First-principles data

Compound; Space group; Method; Result; lab value
LiMgN (lithium magnesium nitride); Pnma; r2SCAN shifted to the HSE06 gap; "n (E ∥ a, λ = 589 nm) 2.19; refractive index along the b axis at 589 nm 2.13; index of refraction for c-polarized light (589 nm) 2.15"; -
La2NiPd3Ga2; P3m1; r2SCAN; "real part ε1 of the complex permittivity for 633 nm light -0.94; imaginary part of the dielectric constant at a wavelength of 633 nm 12"; -
Ag3O; P-31m; r2SCAN; minimum Ag–O interatomic distance 2.30 Å; -
Rb2Na4Co2O5; P42/mnm; r2SCAN+U; net magnetization 0.00 μB per atom; -
MnNiZnGa; F-43m; r2SCAN; "interband contribution to ε2 at 3 eV 14; interband contribution to ε2 at 5 eV 9.8"; -
CuBr2; C2/m; r2SCAN+U+rVV10; θCW -95 K; Curie-Weiss temperature -246 K (monoclinic)
PtRuO4; Cmmm; r2SCAN; average spin moment per Ru atom including induced moments 1.63 μB; -
Zr3Mn2Cu; P4/mmm; r2SCAN; "average volume of zirconium atoms by Bader partitioning 17.2 Å^3; average volume of manganese atoms by Bader partitioning 20.2 Å^3; average volume of copper atoms by Bader partitioning 19.1 Å^3"; -